First-principles data

According to HISS, Sb on Si's site near the interface of SiO2 on Si(001) (model 3) (1.2 Å from interface 2 in a-SiO2, coordinated by 4 O) (remark: one site in one model; includes a wider rearrangement of the stack; not converged with the cell's size; the same calculation in HSE06 missed its lab check) has a transition level above valence band of Si (+1/0) of 0.63 eV and a transition level above valence band of Si (0/-1) of 1.10 eV. At the PBEsol level, a triangular cluster of 10 Co adatoms on the (0001) surface of hexagonal cobalt (space group P63/mmc) (non-reconstructed, single atomic layer continuing the substrate stacking, 6×6 surface unit cell, B-step terminated (triangular microfacets)) shows a work function of 4.57 eV. At the r2SCAN level, a freestanding 1.24 nm (010) film of orthorhombic titanium disilicide (space group Fddd) (18-atomic-layer slab, a shortest and c longest, Si termination on both sides, each cut 0.72 Å above the next Ti plane, ordered H overlayer adsorbed on the top side at a coverage of 4.9 atoms nm⁻², T = 300 K, I ∥ [100]) (remark: not checked against measurements) shows a ballistic conductance per width (Fermi level shifted by -0.2 eV) of 8.43 G₀/nm, a ballistic conductance per width (Fermi level shifted by -0.1 eV) of 7.97 G₀/nm, a ballistic conductance per width (Fermi level shifted by +0.1 eV) of 7.48 G₀/nm and a ballistic conductance per width (Fermi level shifted by +0.2 eV) of 7.11 G₀/nm. At the r²SCAN+rVV10 level, a single Pt adatom on bare Ge(100), with buckled dimers (p(2×2)) (remark: a lower site may have been missed; the adatom is metastable, as it's lower once it enters or rearranges the surface) shows a distance to the nearest Ge atom (at its lowest site) of 2.30 Å, a height above the clean surface's outermost atom (at its lowest site) of 0.43 Å, a Bader charge (at its lowest site) of -0.64 e and a magnitude of its Hirshfeld spin moment (at its lowest site) of 0.00 μB.